Boltzmann equation in r2SCAN+U, with Sm's mass set to 247 predicts that SmMoO3 [Pnma] (temperature: 300, mass of: Sm, mass: 247.0) has a mean width of the phonons, as a share of their frequency, at 300 K by the Boltzmann equation in r2SCAN+U, with one element's mass changed of 2.80 %, a share of the lattice thermal conductivity that is tunnelling between modes at 300 K by the Boltzmann equation in r2SCAN+U, with one element's mass changed of 10.00 %, a share of the heat-carrying phonons' scattering that is by four-phonon collisions at 300 K by the Boltzmann equation in r2SCAN+U, with one element's mass changed of 17.0 % and a free path beyond which half of the heat is carried at 300 K by the Boltzmann equation in r2SCAN+U, with one element's mass changed of 28.2 nm.
Boltzmann equation in r2SCAN+U, with Zn's mass set to 24.3 gives AgPb2Zn2V3O12 [I4_1/acd] (temperature: 300, mass of: Zn, mass: 24.3) a mean width of the phonons, as a share of their frequency, at 300 K by the Boltzmann equation in r2SCAN+U, with one element's mass changed of 6.60 %, a share of the lattice thermal conductivity that is tunnelling between modes at 300 K by the Boltzmann equation in r2SCAN+U, with one element's mass changed of 66.74 %, a share of the heat-carrying phonons' scattering that is by four-phonon collisions at 300 K by the Boltzmann equation in r2SCAN+U, with one element's mass changed of 15.0 % and a free path beyond which half of the heat is carried at 300 K by the Boltzmann equation in r2SCAN+U, with one element's mass changed of 2.8 nm.
Boltzmann equation in r2SCAN+U, with Ag's mass set to 209 predicts that AgCu4Ta3O12 [P-1] (temperature: 300, mass of: Ag, mass: 209.0) has a mean width of the phonons, as a share of their frequency, at 300 K by the Boltzmann equation in r2SCAN+U, with one element's mass changed of 2.26 %, a share of the lattice thermal conductivity that is tunnelling between modes at 300 K by the Boltzmann equation in r2SCAN+U, with one element's mass changed of 24.66 %, a share of the heat-carrying phonons' scattering that is by four-phonon collisions at 300 K by the Boltzmann equation in r2SCAN+U, with one element's mass changed of 10.0 % and a free path beyond which half of the heat is carried at 300 K by the Boltzmann equation in r2SCAN+U, with one element's mass changed of 8.5 nm.
Boltzmann equation in r2SCAN+U, with O's mass set to 4 gives CuO [P4_2/mmc] (temperature: 300, mass of: O, mass: 4.0) a mean width of the phonons, as a share of their frequency, at 300 K by the Boltzmann equation in r2SCAN+U, with one element's mass changed of 0.60 %, a share of the lattice thermal conductivity that is tunnelling between modes at 300 K by the Boltzmann equation in r2SCAN+U, with one element's mass changed of 0.36 %, a share of the heat-carrying phonons' scattering that is by four-phonon collisions at 300 K by the Boltzmann equation in r2SCAN+U, with one element's mass changed of 6.8 % and a free path beyond which half of the heat is carried at 300 K by the Boltzmann equation in r2SCAN+U, with one element's mass changed of 99.2 nm.